According to r²SCAN, ZnO (P63mc) with Re on 2.78% of the Zn sites (1.2×10²¹ cm⁻³) (periodic array of neutral dopants, at the undoped r2SCAN lattice, site symmetry 1, no spin-orbit coupling) (remark: not checked against measurements; another form is close in energy, and other methods may prefer it) has a calculated average minority-spin in-gap impurity band energy relative to the VBM of 1.35 eV, a calculated lower edge of the spin-down (minority) in-gap impurity band relative to EV of 0.87 eV, a calculated energy above Ev of the top of the minority-spin impurity band in the band gap of 1.46 eV, an occupation of the minority-spin impurity band in the band gap of 100 %, a Re-projected weight of the in-gap impurity band (minority spin) of 26 % and a weight on the first coordination shell of Re of the minority-spin impurity band (IB) within the bandgap of 16 %.
According to HSE06, V_O defect in the interface region of HfO₂ on GaAs(110) (0.0 Å into the GaAs from interface 1, the upper (110) face of GaAs against HfO2, at a site bonded to 1 Ga + 1 Hf) (remark: one site in one model; this method missed its lab check) has an isotropic hyperfine coupling constant A_iso of the 69Ga nucleus with the most spin density, charge state +1 of 551.8 MHz.
According to r²SCAN ΔSCF on r²SCAN+rVV10 geometries, a surface Ga atom (bonded to 3 O, and to Mo of the adsorbate; level with the adsorbate-free surface's top heavy atom) beside intact adsorbed Mo(CO)6 on bare β-Ga₂O₃ (010) surface (coverage 0.73 per nm²) (remark: its lab check passed, but had no case like this; the surface is metastable, as it has a lower form) has a ΔBE(Ga 2p3/2) vs. the substrate peak of 0.78 eV, an initial-state part of BE(Ga 2p3/2) − BE(substrate Ga 2p3/2) of 1.33 eV and a Ga 2p3/2 XPS shift due to final-state effects, measured from the substrate's own peak of -0.55 eV.
According to HSE06, Au_Li in ferroelectric LiNbO₃ (remark: spin-orbit coupling matters here, and is left out; less sure for a partly filled d or f shell; the host's gap is unsure) has a (+4/+2) thermodynamic transition level above the valence band edge of 1.90 eV, a (+4/+2) thermodynamic transition level below the conduction band edge of 3.23 eV, a (+2/0) thermodynamic transition level above the valence band edge of 2.43 eV and a (+2/0) thermodynamic transition level below the conduction band edge of 2.70 eV.
At the r²SCAN-D4/SMD//B3LYP-D4 level, the aqueous cleavage of the Si-P bond of SiH2(OH)-PH2 (a cluster model of phosphorus-doped silicon) by F⁻ with NH4⁺ (3 further explicit waters, etchant at 1 mol/L, its parts already together, associative path) (remark: this method missed its lab check; the change with temperature is unreliable) shows a per-bond log10 TST rate (rate in s⁻¹) for 1 M preassociated etchant at T = 80 °C of 5.1.
According to PBEsol on r²SCAN geometries, vacancy-assisted Sn migration in ZrB₂ (#191) (on Zr's site, paired with a vacancy of Zr, rich limits set by the pure elements or spontaneous vacancies, ignoring other compounds) (remark: the same calculation in r2SCAN missed its lab check; may not be converged with the cell's size; diffusion in real samples may be far faster) has an activation energy of diffusion with equilibrium vacancies, Zr-rich of 10.49 eV and an activation energy of diffusion with equilibrium vacancies, B-rich of 7.25 eV.
According to rev-vdW-DF2//r²SCAN+rVV10, the reaction La(PEt3)* + 3 F* → La vacancy + LaF3(PEt3)(g) at a top La atom (originally bonded to 9 F) on LaF₃(0001) (1.33 nm² cell) (remark: not checked against measurements) has an energy change on desorption of the etch product of 5.35 eV.
According to r²SCAN, Rh dissolved in Nb₂N (#162) (rich limits set by the pure elements or spontaneous vacancies, ignoring other compounds) (remark: not checked against measurements; a lower, disordered structure isn't counted; this route is in doubt) has an equilibrium Ea for interstitial diffusion from the ground-state site, Nb-rich of 3.73 eV and an equilibrium Ea for interstitial diffusion from the ground-state site, N-rich of 5.31 eV.
According to HISS, the V_Si–P_Si pair in zinc blende Si₀.₅Ge₀.₅ (#216) (an ordered alloy, net spin 0 μB at charge +1 and 1 μB at charge 0) (remark: the same atoms are lower as another defect; the spin is unsure; a lower electronic state was found; such values missed their lab check) has a FWHM at 0 K of the luminescence from electron capture by a centre of charge +1 of 0.08 eV.
According to LAK with a full core hole on r²SCAN geometries, an O atom (neighbours Zn at 1.89 Å (which has 4 O), Zn at 2.04 Å (5 O), Zn at 2.09 Å (4 O), Zn at 2.10 Å (4 O)) in amorphous phase of In-Ga-Zn-O with 1:1:2 cation stoichiometry (defect-free, quenched sample 6, 1 eV broadening, energy scale calibrated to ZnO's measured peak) (remark: such values missed their lab check; a learned potential made the glass) has an O K-edge absorption threshold (taken at a cross-section of 0.25 Mb) of 531.92 eV, a center of mass of the O K-edge XAS spectrum between 528 and 548 eV of 538.24 eV, a photon energy of the 1st of 3 absorption maxima at the oxygen K edge of 534.0 eV, a position of the 2nd of 3 oxygen K-edge absorption peaks of 535.3 eV and an O K-edge absorption peak energy (3rd of 3 peaks) of 547.2 eV.
At the level of a mean-field microkinetic model on rev-vdW-DF2 (worse than guessing on published processes), Mo thermal ALD on Mo(111) with MoO₂I₂ as the precursor and H₂O as the co-reactant (doses: 10 Pa for 2 s then 100 Pa for 10 s, with 5 s purges) (remark: this model missed its lab check; a real surface may go on oxidising; saturation is unsure, as dense layers rebuild the surface; no growth of Mo, with solid MoO2 favoured; that may be false, as this functional puts deposition too far uphill) shows a net per-cycle Mo growth at 100 °C of 0.00 atoms/nm² and a net per-cycle Mo growth at 200 °C of 0.00 atoms/nm².
According to r²SCAN, vacancy-assisted Be migration in TaSi₂ (#180) (on Si's site, paired with a vacancy of Si) (remark: not checked against measurements; activation energies built on it missed their lab check) has a migration energy in the (001) plane of 0.94 eV, an upper limit on the migration energy for diffusion in all three dimensions of 1.23 eV and an energy of the highest solute–vacancy exchange transition state above the lowest-energy solute–vacancy pair of 0.86 eV.
At the DD-r²SCAN level, the V_C–S_C pair in 4H-SiC (in its lowest form at each charge) (remark: not checked against measurements) shows a charge-state +2 relaxation volume, Fermi level pinned to the valence band edge of 7.9 Å^3, a relaxation volume for q = +2, EF at the CBM of 8.9 Å^3, a formation energy shift per percent of tensile biaxial (001) strain, q = +2, at EF = EV of -168 meV/%, a strain derivative of the defect formation energy for uniaxial stress along [100] (tensile strain positive), charge state +2, EF at the VBM, minimum over defect orientations of -87 meV/% and a strain coefficient of the formation energy (tension positive) for uniaxial loading along [100] with free lateral relaxation, most positive over orientations, charge +2, Fermi level at EV of -27 meV/%.
At the one-shot HSE06 on r²SCAN+rVV10 orbitals and geometries level, a freestanding (112)-oriented tetragonal HfO₂ (P42/nmc) thin film with a thickness of 8 cation layers (indexed on a 3.6 × 3.6 × 5.2 Å cell, with 3 × (O added as a peroxide) on each face per 36 Å² cell) (remark: not checked against measurements; the bare film is only metastable; it may have no barrier to the lower form; only metastable) shows an energy of the peroxide-bearing film minus that of the bare film and the O₂ consumed, per added O of 0.442 eV and an ionisation potential shift relative to the clean slab (measured from the bulk valence band maximum, averaged over the two faces) of 2.61 eV.
According to PBE0-D3(BJ)/SMD//B3LYP-D4, the Si(NH₂)₃-NH₂ + HF reaction in water (Si–N bond breaking, silicon nitride cluster model) (4 further explicit waters, etchant at 1 mol/L, associative path) (remark: this method missed its lab check) has a free energy of the pre-reaction complex with respect to the isolated reactants at 25 °C of -11.5 kJ/mol, a ΔG_TS1 relative to the sum of the isolated reactants (Si–F bond making, T = 25 °C) of 14.4 kJ/mol, a Gibbs free energy change for forming the intermediate adduct from the separated reactants at 25 °C of -49.5 kJ/mol, a free energy of the second transition state (Si–N bond breaking) relative to the isolated reactants at 25 °C of -25.6 kJ/mol and a ΔG(separated reactants → product complex) at 25 °C of -95.0 kJ/mol.
According to r²SCAN+rVV10 on r²SCAN geometries, decohesion between adjacent (11-20) planes in TaN (#189) (ε-phase structure, cut between atomic planes 1.58 Å apart, with N outermost on one side and Ta on the other) (remark: not checked against measurements; r2SCAN probably overstates the clean faces' magnetism) has a rigid decohesion energy (sum over both surfaces, no relaxation) of 7.18 J/m2 and a σ_max of the rigid traction–separation curve (estimated at the r²SCAN peak position) of 58.1 GPa.
At the PBE0-D3(BJ)/SMD//B3LYP-D4 level, Si–H bond scission by F⁻(aq) in the silicon model cluster Si(SiH₃)₃–H (4 further explicit waters, etchant at 1 mol/L, an alternative to the lowest path found, direct path with no adduct) (remark: this method missed its lab check) shows a largest free energy barrier at 25 °C measured from the reactants or any preceding minimum of 132.8 kJ/mol.
According to optB88-vdW//rev-vdW-DF2, the reaction Ru(cymene)(chd)* → Ru(cymene)* + chd* on Ru(0001) precovered with 5.7 CO per nm² (1.59 nm² cell, chd: 1,3-cyclohexadiene, cymene: p-cymene) (remark: the same calculation in rev-vdW-DF2 missed its lab check on clean surfaces' barriers; the barrier may be too high, as the path starts above the reactants' lowest state; the path may rise further; any barrier to entering the layer is left out; only an estimate, as no saddle converged) has a transition-state level on the energy profile, with the gas-phase reactant as zero of -0.39 eV.
According to PBE0-D3(BJ)/SMD//B3LYP-D4, the cleavage of the Si–Ge bond by aqueous F⁻ in the Si(GeH₃)(OH)₂-GeH₃ cluster model of SiGe (4 further explicit waters, etchant at 1 mol/L, associative path) (remark: this method missed its lab check) has a free energy of the pre-reaction complex with respect to the isolated reactants at 25 °C of 3.7 kJ/mol, a ΔG_TS1 relative to the sum of the isolated reactants (Si–F bond making, T = 25 °C) of 35.9 kJ/mol, a ΔG(INT1, adduct) at 25 °C relative to separated reactants of 23.6 kJ/mol, a free energy of the second transition state (Si–Ge bond breaking) relative to the isolated reactants at 25 °C of 29.1 kJ/mol, a Gibbs free energy of the second intermediate (bond cleaved, new group on the central atom) relative to the separated reactants at 25 °C of 3.4 kJ/mol and a Gibbs free energy of TS3 (H transfer) relative to the separated reactants at 25 °C of 13.3 kJ/mol.
According to ωB97M-V/C-PCM//B3LYP-D4, the SiF-Si bond at a vertex of a ten-atom silicon cage with H caps, as on Si(111), under aqueous H₂O₂/NH₃ oxidation (3 further explicit waters, etchant at 1 mol/L, its parts already together, multistep oxidation) (remark: this method missed its lab check) has a free energy of the pre-reaction complex with respect to the isolated reactants at 25 °C of 40.4 kJ/mol, a ΔG‡(TS1) vs. separated reactants (Si–O formation + H transfer, 25 °C) of 49.7 kJ/mol, a Gibbs free energy change for forming the intermediate adduct from the separated reactants at 25 °C of 32.2 kJ/mol, a G_rel of TS2 (Si–O formation + Si–Si scission + O–O scission + H transfer, 25 °C, zero at isolated reactants) of 42.6 kJ/mol and a ΔG(separated reactants → product complex) at 25 °C of -487.2 kJ/mol.
According to optB88-vdW on rev-vdW-DF2 geometries, an ordered monolayer of the amine C12H27N (R-NH2 → RNH2*, R = dodecyl) on bare Rh(111) surface (4.02 molecules per nm², 1 per cell) (remark: this kind of calculation missed its lab check; such changes were mostly too negative; noisy by about 0.05 eV) has a Φ_coated − Φ_uncoated of -2.87 eV.
According to HSE06-D3(BJ)//r²SCAN+rVV10, the etch step (*Ge)(*Si)(*SiF)SiF + F2(g) → (*Si)(*SiF)SiF2 + *GeF (F2 breaking the Si-Ge back bond; Ge in place of one of the site's Si neighbours) on Si(100)(2×1) with two F atoms per dimer (one on each Si) (1.18 nm² cell) (remark: its k-points omit Γ, so the gap may be too wide) has a calculated HOMO–LUMO gap of the thin slab before the step, including surface states of 1.88 eV, a position of the slab's highest filled level prior to reaction, with the vacuum level set to zero of -7.09 eV, a lowest unoccupied orbital energy of the initial slab on the absolute vacuum scale of -5.20 eV, a calculated thin-slab band gap including surface states after the reaction step and removal of any gaseous product of 2.08 eV, a highest occupied orbital energy ε_HOMO of the slab relative to E_vac (post-step, any volatile product removed) of -7.35 eV and a position of the slab's lowest empty electronic level after the step and loss of any gaseous product (vacuum level set to zero) of -5.26 eV.
At the r²SCAN level, Li on Al's site in Ru2Al3 (I4/mmm) (the lowest of the inequivalent sites) shows a Bader charge on Li of 0.83 e, an atomic magnetic moment of lithium of 0 μ_B, a V_rel of -2.0 Å^3, a nearest Li–Ru separation of 2.56 angstrom and a nearest Li–Al separation of 2.63 angstrom.
At the r²SCAN molecular dynamics level, the recoil ejection of GeBr from the surface of surface obtained by adding 0.8 HBr units per nm² to clean Ge(100) with p(2×2) dimer buckling (kick along the outward normal to the group GeBr as a whole, which has 3 Ge-Ge bonds to the surface and whose Ge lies 2.23 Å below the highest atom, 1.28 nm² cell at 0 K, one trajectory after a recoil of 7.327 eV) shows a m(GeBr) within the atomic spheres at t = 18.39 fs of 0.00 μ_B, a m(GeBr) within the atomic spheres at t = 35.99 fs of 0.00 μ_B, a m(GeBr) within the atomic spheres at t = 57.99 fs of 0.00 μ_B, a m(GeBr) within the atomic spheres at t = 82.19 fs of 0.00 μ_B, a m(GeBr) within the atomic spheres at t = 108.59 fs of 0.00 μ_B and a m(GeBr) within the atomic spheres at t = 141.59 fs of 0.00 μ_B.
According to r²SCAN, an O atom (bonded to 4 In; 3.45 Å from the defect) at interstitial H (charge +1; as a hydroxyl; nearest metals In at 2.5 Å, In at 2.6 Å, In at 2.7 Å, Ga at 2.8 Å and Ga at 2.8 Å) in amorphous ternary oxide containing indium and gallium in a mole ratio of 1 to 1 (remark: such values missed their lab check; a learned potential made the glass; includes a lasting rearrangement of the glass; the sign means little, as η is near 1) has a C_Q(¹⁷O) of -2.78 MHz and an EFG asymmetry parameter η of 0.90.
At the TASK on r²SCAN geometries level, GaAlAs₂:Se (P-4m2, [Se] = 3.4×10²⁰ cm⁻³, 1.56% of As sites) (ordered alloy, periodic array of neutral dopants, at the undoped r2SCAN lattice, no spin-orbit coupling) (remark: the same calculation in HSE06 missed its lab check) shows an optical effective mass along the c axis (undoped host, rigid bands, same electron concentration) of 0.320 m₀ and a free-carrier optical mass for light polarized perpendicular to c (rigid-band host, equal electron concentration) of 0.265 m₀.
According to LAK on r²SCAN geometries, an O atom (bonded to 3 Ga and 1 Zn; 2.40 Å from the defect) at an O vacancy with one H 3.0 Å away (charge -1; as H on metal; the missing O was bonded to 2 Ga and 2 Zn; the metals nearest to the vacant site are Ga at 1.1 Å, Ga at 1.7 Å, Zn at 2.5 Å, Ga at 3.2 Å and Zn at 3.4 Å) in amorphous ternary oxide containing gallium and zinc in a mole ratio of 2 to 1 (remark: such values missed their lab check; a learned potential made the glass; metals trap two of the electrons; includes a lasting rearrangement of the glass) has a C_Q(¹⁷O) of 2.40 MHz.
According to r²SCAN, an O atom (bonded to 1 In and 3 Zn; 2.68 Å from the defect) at an O vacancy with one H 2.5 Å away (charge -1; as H on metal; the missing O was bonded to 1 In and 3 Zn; the metals nearest to the vacant site are In at 1.6 Å, Zn at 1.8 Å, Zn at 1.8 Å, Zn at 2.1 Å and In at 3.4 Å) in amorphous ternary oxide containing indium and zinc in a mole ratio of 1 to 2 (remark: not checked against measurements; a learned potential made the glass; it may ionize in a larger cell; metals trap two of the electrons, and in HSE06 such forms are almost never as stable as charge +1; without the cell's charged background, about 0.2 eV higher per unit of positive charge; with the core hole its sign may differ) has an initial-state O 1s core-level binding energy shift relative to the O average in the defect-free film of 0.13 eV and an O 1s binding energy shift without final-state effects, relative to the same atom in the absence of the defect of 0.18 eV.
At the harmonic transition-state theory on r²SCAN+rVV10//rev-vdW-DF2 level, the fragmentation of Co(CH₃N(CH₃)CH₂CHN(CH₃)CH₃)Cl₂ into CoCl₂ and CH₃N(CH₃)CH₂CHN(CH₃)CH₃ (all adsorbed) on the silicon-terminated (111) facet of CoSi₂ (remark: the same calculation in rev-vdW-DF2 missed its lab check on barriers) shows a log10(k_rev/s⁻¹) at 300 °C, per site at unit coverages of 7.0.
At the PBEsol on r²SCAN+rVV10 geometries level, the TiN/Al₀.₆₇Sc₀.₃₃N/TiN stack in short circuit ((0001)-oriented wurtzite film, Ti-terminated (111) electrodes) (8 cation planes thick, ordered alloy with zigzag chains of the rarer cation, rock-salt TiN strained to fit the film, abrupt single-domain model, with 1/3 H added for each outermost cation at its top interface, at the bottom electrode) (remark: the same calculation in r2SCAN+rVV10 missed its lab check; the electrode is strained by up to 5.6%; includes any change in the interface's bonding) shows a change in electron Schottky barrier height on polarization reversal (P away from minus toward the electrode) of -0.98 eV.
According to HISS, V_N + H near the HfO₂/GaN(0001) interface (1.5 Å into the GaN from interface 1, the Ga face, (0001), of GaN against HfO2) (remark: one site in one model; the defect moves or rebonds away from this site; includes a wider rearrangement of the stack; the passivant doesn't stay bonded at the defect; its depth differs with its charge; not checked against measurements) has a passivation energy ΔE_pass w.r.t. molecular H₂ at EF − E_VBM = Eg/2 in GaN (< 0 if exothermic) of -1.13 eV.
According to r²SCAN + transition-state theory with r²SCAN vibrations, the W surface vacancy of Si-terminated WSi₂(101) in the C11b structure (ideal cut, lowest-energy termination) (remark: this method missed its lab check on pure metals' adatoms; its lowest form is Si vacancy plus Si on W's site; a lower path may exist; a lower form of the defect may exist; may depend on the cell's size; may not be converged with the cell's size; uses lower magnetic states in which it wasn't relaxed; this ideal face wouldn't be stable in equilibrium) has a log10 of the defect diffusion coefficient in cm²/s at 300 °C perpendicular to [010] of -33.6, a log10 of the mass-transfer surface diffusivity δs·Ds in cm^3/s across [010] at 100 °C, stoichiometric composition of -73.8, a log10 of the mass-transfer surface diffusivity δs·Ds in cm^3/s across [010] at 300 °C, stoichiometric composition of -50.4 and a log10 of the mass-transfer surface diffusivity δs·Ds in cm^3/s across [010] at 400 °C, stoichiometric composition of -43.9.